[r²SCAN] ZrCoIrGa [F-43m]: states at the Fermi level per eV per atom of its element (Zr 4d) = 0.30, states at the Fermi level per eV per atom of its element (Co 3d) = 0.26, states at the Fermi level per eV per atom of its element (Ir 5d) = 0.25, states at the Fermi level per eV per atom of its element (Ga 4s) = 0.022, states at the Fermi level per eV per atom of its element (Ga 4p) = 0.22